orthorhombic WAl6 [No. 63] / DFT-r2SCAN / magnetic moment: 0.0 μB per atom
monoclinic Li2VF6 [No. 10] / r²SCAN+rVV10 / magnetic moment: 0.0 μB per atom
rhombohedral ordered K1.5Na0.5Sn2O3 [No. 146] / r²SCAN+rVV10 / magnetic moment: 0.0 μB per atom
triclinic Ag8In8AsTe7S7At [No. 1] / DFT-r2SCAN / magnetic moment: 0.0 μB per atom
hexagonal ZrF2 (zirconium difluoride) [No. 194] / r²SCAN+D4 / magnetic moment: 0.0 μB per atom
hexagonal Ba5W4O15 [No. 194] / r²SCAN+rVV10 / magnetic moment: 0.0 μB per atom
cubic Au2In2SeF6 [No. 227] / DFT-r2SCAN / magnetic moment: 0.0 μB per atom
NaGaS2 [P3m1] / DFT-r2SCAN / magnetic moment: 0.0 μB per atom
orthorhombic Pt3Au2 [No. 63] / DFT-r2SCAN / magnetic moment: 0.0 μB per atom
monoclinic SiSe2 (silicon diselenide) [No. 15] / HSE06+D3 / magnetic moment: 0.0 μB per atom
rhombohedral ordered GaTe0.375S0.625 [No. 160] / optB86b-vdW / magnetic moment: 0.0 μB per atom
hexagonal Sc2GaO [No. 194] / DFT-r2SCAN / magnetic moment: 0.0 μB per atom
tetragonal RbZnH2 [No. 127] / r²SCAN+rVV10 / magnetic moment: 0.0 μB per atom
rhombohedral Cd3InSbTe3 [No. 160] / r²SCAN+rVV10 / magnetic moment: 0.0 μB per atom
rhombohedral ordered K0.25Na0.75Mg0.875Zn0.125H3 [No. 148] / DFT-r2SCAN / magnetic moment: 0.0 μB per atom
triclinic NaSr5Ir4O18 [No. 1] / DFT-r2SCAN / magnetic moment: 0.0 μB per atom
orthorhombic Ni5Ta11O32 [No. 65] / DFT-r2SCAN (remark: the magnetic order is undecided) / magnetic moment: 0.2 μB per atom
cubic NiFeZr4Ru3Te4 [No. 215] / r²SCAN+rVV10 / magnetic moment: 0.0 μB per atom
tetragonal FeAlCrO4 [No. 91] / r²SCAN+U / magnetic moment: 0.1 μB per atom
rhombohedral LiScS2 [No. 166] / r²SCAN+rVV10 / magnetic moment: 0.0 μB per atom
monoclinic TlNbV2O8 [No. 11] / DFT-r2SCAN / magnetic moment: 0.0 μB per atom
orthorhombic TbIrSe3 [No. 62] / r²SCAN+rVV10 (remark: 4f moments left out) / magnetic moment: 0.0 μB per atom
monoclinic Hf2SnO5 [No. 14] / DFT-HSE06 / magnetic moment: 0.0 μB per atom
monoclinic Ba5In3HfTa3O18 [No. 10] / DFT-r2SCAN / magnetic moment: 0.0 μB per atom